- FeCrO₃ in R3c: the RPA on the spins' coupling (on r²SCAN+U's orbitals) lead of parallel spins by the RPA -131 meV per magnetic atom
- Ca₃VO₄ in Pm3̄m: the RPA on the spins' coupling (on r²SCAN+U's orbitals) lead of parallel spins by the RPA -49 meV per magnetic atom, coupling across one anion by the RPA -8.1 meV